Simulation summary

Compound  Space group  Method  Volume [Å³/atom]
NiCuTe  F-43m  SevenNet-l3i5 (machine-learned potential)  16.9